First-principles data

formula	space group	system	theory	result
Cu2MgSSe3Si	Cm, No. 8	(001) face	r²SCAN	surface energy 0.3 J/m^2
nickel gallium oxide (Ni7Ga2O10)	P-1, No. 2	-	r²SCAN+U	magnetization M 0.0 μB/atom
Cu-Al compound CuAl	Pmma, No. 51	(001) face	r²SCAN	surface energy 0.8 J/m^2
MoO6Te	P2_1, No. 4	-	r²SCAN+U	E_f -1.5 eV/atom
nickel hafnium oxide (NiHfO4)	P2/c, No. 13	-	r²SCAN	mass per unit volume 8.39 g cm⁻³; energy relative to competing phases 145 meV atom⁻¹; crystal binding energy relative to isolated atoms 5.93 eV/atom
Hf2CI2	P-3m1	(0001) surface	r²SCAN+rVV10	surface energy 0.2 J/m^2
lutetium manganese silicide (LuMnSi2)	C2/m, No. 12	neutral vacant Mn site, under manganese-rich conditions	r²SCAN	defect formation energy 1.2 eV
wurtzite BeS	P63mc	-	r²SCAN+rVV10	G-modulus 69 GPa; E 168 GPa
scandium niobium carbide (Sc3NbC3)	Pm-3m, No. 221	-	r²SCAN	mass per unit volume 4.60 g cm⁻³; energy relative to competing phases 23 meV atom⁻¹; crystal binding energy relative to isolated atoms 6.58 eV/atom; DOS at E_F 0.14 per eV per atom
Pd-Cu compound Pd2Cu	I4/mmm, No. 139	-	r²SCAN	mass per unit volume 11.07 g cm⁻³; energy relative to competing phases 0 meV atom⁻¹; crystal binding energy relative to isolated atoms 4.11 eV/atom; DOS at E_F 0.96 per eV per atom
Ba2CSb3Th3	P6_3/mcm, No. 193	(0001) face	r²SCAN	electron work function 1.9 eV
Ca2Al2SiO7	P21	-	r²SCAN+U, at the ground state's structure	estimated depth of the Ce³⁺ 5d level below the conduction band edge 0.82 eV